Calculations on 58SiO2–37MgO–5ZrO2 glass (mol%) with r2SCAN+rVV10 (remark: a learned potential made the glass) yield a mass density (ρ) of 2.807 g/cc, a modulus of elasticity in tension of 88.9 GPa, an average cation coordination number of 4.41, a mean bond length of 1.824 Å and a formation energy E_f of -3.02 eV/atom.
Calculations on 78.6In2O3–21.4SiO2 glass (mol%) with r2SCAN+rVV10 (remark: a learned potential made the glass) yield a mass density (ρ) of 6.350 g/cc, a modulus of elasticity in tension of 96.4 GPa, an average cation coordination number of 5.40, a mean bond length of 2.107 Å and a formation energy E_f of -1.94 eV/atom.
Calculations on 59.8Ga2O3–27.1In2O3–13.1SnO2 glass (mol%) with r2SCAN+rVV10 (remark: a learned potential made the glass) yield a mass density (ρ) of 5.875 g/cc, a modulus of elasticity in tension of 116 GPa, an average cation coordination number of 5.02, a mean bond length of 1.996 Å and a formation energy E_f of -1.92 eV/atom.
Calculations on P13Te87 glass with r2SCAN+rVV10 (remark: a learned potential made the glass) yield a mass density (ρ) of 5.483 g/cc, a modulus of elasticity in tension of 18.5 GPa, a mean coordination number of 2.33, a mean bond length of 2.749 Å and a formation energy E_f of 0.142 eV/atom.
With r2SCAN+rVV10, we obtain for 60In2O3–30.4ZnO–9.6SnO2 glass (mol%) (remark: a learned potential made the glass) a mass density (ρ) of 6.710 g/cc, a modulus of elasticity in tension of 110 GPa, an average cation coordination number of 5.41, a mean bond length of 2.131 Å and a formation energy E_f of -1.74 eV/atom.
Calculations on SiO0.959N0.694 glass with r2SCAN+rVV10 (remark: a learned potential made the glass) yield a mass density (ρ) of 2.537 g/cc, a modulus of elasticity in tension of 125 GPa, an average cation coordination number of 3.98, a mean bond length of 1.683 Å and a formation energy E_f of -2.03 eV/atom.
Calculations on 86.4ZnO–6.8Al2O3–6.8In2O3 glass (mol%) with r2SCAN+rVV10 (remark: a learned potential made the glass) yield a mass density (ρ) of 5.401 g/cc, a modulus of elasticity in tension of 98.6 GPa, an average cation coordination number of 4.29, a mean bond length of 1.984 Å and a formation energy E_f of -1.81 eV/atom.
With r²SCAN, we obtain for Fe53Co21Zr19B7 glass (remark: a learned potential made the glass) a mass density (ρ) of 7.530 g/cc, a mean coordination number of 12.3, a mean bond length of 2.657 Å and a formation energy E_f of -0.00419 eV/atom.
With a learned potential, we obtain for Ge17Se83 glass a mass density (ρ) of 4.023 g/cc, a number density of atoms of 31.10 atoms/nm³ and a mean coordination number of 2.343.
With r2SCAN+rVV10, we obtain for 42.9In2O3–57.1ZnO glass (mol%) (remark: a learned potential made the glass) a mass density (ρ) of 6.435 g/cc, a modulus of elasticity in tension of 104 GPa, an average cation coordination number of 4.98, a mean bond length of 2.100 Å and a formation energy E_f of -1.68 eV/atom.
With r2SCAN+rVV10, we obtain for Sb25Ga15Se60 glass (remark: a learned potential made the glass) a mass density (ρ) of 5.066 g/cc, a modulus of elasticity in tension of 23.9 GPa, a mean coordination number of 2.83, a mean bond length of 2.563 Å and a formation energy E_f of -0.347 eV/atom.
Calculations on As24Ge8Te68 glass with r2SCAN+rVV10 (remark: a learned potential made the glass) yield a mass density (ρ) of 5.394 g/cc, a modulus of elasticity in tension of 20.0 GPa, a mean coordination number of 2.51, a mean bond length of 2.685 Å and a formation energy E_f of 0.102 eV/atom.
Calculations on amorphous Ta42Te58 oxide with r2SCAN+rVV10 (remark: a learned potential made the glass) yield a mass density (ρ) of 6.259 g/cc, a modulus of elasticity in tension of 59.8 GPa, an average cation coordination number of 4.65, a mean bond length of 1.956 Å and a formation energy E_f of -1.97 eV/atom.
With r2SCAN+rVV10, we obtain for 56.8HfO2–33.9ZrO2–9.3La2O3 glass (mol%) (remark: a learned potential made the glass) a mass density (ρ) of 7.634 g/cc, a modulus of elasticity in tension of 126 GPa, an average cation coordination number of 6.58, a mean bond length of 2.194 Å and a formation energy E_f of -3.73 eV/atom.
With r2SCAN+rVV10, we obtain for amorphous Ta71Ti21Ge8 oxide (remark: a learned potential made the glass) a mass density (ρ) of 6.658 g/cc, a modulus of elasticity in tension of 89.4 GPa, an average cation coordination number of 5.46, a mean bond length of 1.933 Å and a formation energy E_f of -2.97 eV/atom.
With r2SCAN+rVV10, we obtain for 32.4Al2O3–41.4TiO2–20.7HfO2–5.5Lu2O3 glass (mol%) (remark: a learned potential made the glass) a mass density (ρ) of 5.152 g/cc, a modulus of elasticity in tension of 142 GPa, an average cation coordination number of 5.38, a mean bond length of 1.954 Å and a formation energy E_f of -3.38 eV/atom.